crystal & symmetry & functional & remark & result \\
\hline
cubic double perovskite Ba2ZnUO6 & - & r2SCAN meta-GGA & has imaginary modes & most negative vibrational frequency of the lattice -23 cm-1; upper limit of the phonon spectrum 743 cm-1 \\
Ba2SrBN3 & #123 & r2SCAN meta-GGA & has imaginary modes & most negative vibrational frequency of the lattice -126 cm-1; upper limit of the phonon spectrum 1713 cm-1; maximum longitudinal phonon frequency at the Gamma point 1711 cm-1 \\
MgFeSi2O6 & C2/c & r2SCAN+U & has imaginary modes & most negative vibrational frequency of the lattice -67 cm-1; upper limit of the phonon spectrum 1147 cm-1; maximum longitudinal phonon frequency at the Gamma point 1130 cm-1 \\
BaMgCo2F8 & #2 & r2SCAN+U & has imaginary modes & most negative vibrational frequency of the lattice -19 cm-1; upper limit of the phonon spectrum 551 cm-1; maximum longitudinal phonon frequency at the Gamma point 551 cm-1 \\
SrCr(AsO4)2 & #12 & r2SCAN+U & has imaginary modes & most negative vibrational frequency of the lattice -57 cm-1; upper limit of the phonon spectrum 924 cm-1; maximum longitudinal phonon frequency at the Gamma point 921 cm-1 \\
ZnP4 & #14 & r2SCAN meta-GGA & has imaginary modes & most negative vibrational frequency of the lattice -27 cm-1; upper limit of the phonon spectrum 494 cm-1 \\
beta-SnS & #63 & r2SCAN+rVV10 & has imaginary modes & most negative vibrational frequency of the lattice -94 cm-1; upper limit of the phonon spectrum 297 cm-1; maximum longitudinal phonon frequency at the Gamma point 295 cm-1 \\
Sn6SiO8 & #186 & r2SCAN meta-GGA & has imaginary modes & most negative vibrational frequency of the lattice -90 cm-1; upper limit of the phonon spectrum 874 cm-1; maximum longitudinal phonon frequency at the Gamma point 874 cm-1 \\
Mg3BN3 & #194 & r2SCAN meta-GGA & has imaginary modes & most negative vibrational frequency of the lattice -67 cm-1; upper limit of the phonon spectrum 1848 cm-1 \\
Sb2Te2O7 & #12 & r2SCAN+rVV10 & has imaginary modes & most negative vibrational frequency of the lattice -63 cm-1; upper limit of the phonon spectrum 784 cm-1; maximum longitudinal phonon frequency at the Gamma point 784 cm-1 \\
SrV(AsO4)2 & #12 & r2SCAN+U & has imaginary modes & most negative vibrational frequency of the lattice -54 cm-1; upper limit of the phonon spectrum 941 cm-1; maximum longitudinal phonon frequency at the Gamma point 930 cm-1 \\
Ba2LaBiO6 & #12 & r2SCAN meta-GGA & has imaginary modes & most negative vibrational frequency of the lattice -32 cm-1; upper limit of the phonon spectrum 647 cm-1 \\
GaSnSe3 & #36 & r2SCAN+rVV10 & has imaginary modes & most negative vibrational frequency of the lattice -18 cm-1; upper limit of the phonon spectrum 262 cm-1 \\
BaLaAgS3 & Cmcm & r2SCAN+rVV10 & has imaginary modes & most negative vibrational frequency of the lattice -16 cm-1; upper limit of the phonon spectrum 283 cm-1; maximum longitudinal phonon frequency at the Gamma point 283 cm-1 \\
Sr2ScWO6 & #148 & r2SCAN+U & has imaginary modes & most negative vibrational frequency of the lattice -236 cm-1; upper limit of the phonon spectrum 825 cm-1 \\
Bi3InO7 & #20 & r2SCAN meta-GGA & has imaginary modes & most negative vibrational frequency of the lattice -469 cm-1 \\
Li6Nb2O7 & #2 & r2SCAN meta-GGA & has imaginary modes & most negative vibrational frequency of the lattice -53 cm-1; upper limit of the phonon spectrum 815 cm-1; maximum longitudinal phonon frequency at the Gamma point 814 cm-1 \\
GaTiF5 & #15 & r2SCAN+U & has imaginary modes & most negative vibrational frequency of the lattice -49 cm-1; upper limit of the phonon spectrum 735 cm-1; maximum longitudinal phonon frequency at the Gamma point 735 cm-1 \\
Ag2NiScF7 & #44 & r2SCAN+U & has imaginary modes & most negative vibrational frequency of the lattice -27 cm-1; upper limit of the phonon spectrum 596 cm-1; maximum longitudinal phonon frequency at the Gamma point 584 cm-1 \\
Ti3IrO & #140 & r2SCAN meta-GGA & has imaginary modes & most negative vibrational frequency of the lattice -29 cm-1; upper limit of the phonon spectrum 572 cm-1 \\
Ho5Tl3 & #193 & r2SCAN meta-GGA & has imaginary modes & most negative vibrational frequency of the lattice -26 cm-1; upper limit of the phonon spectrum 137 cm-1 \\
Ag3RhF6 & #12 & r2SCAN meta-GGA & has imaginary modes & most negative vibrational frequency of the lattice -49 cm-1; upper limit of the phonon spectrum 553 cm-1; maximum longitudinal phonon frequency at the Gamma point 553 cm-1 \\
LaAlO3 & #140 & r2SCAN meta-GGA & has imaginary modes & most negative vibrational frequency of the lattice -29 cm-1; upper limit of the phonon spectrum 769 cm-1 \\
CaLaFeO4 & C2221 & r2SCAN+U & has imaginary modes & most negative vibrational frequency of the lattice -103 cm-1; upper limit of the phonon spectrum 750 cm-1 \\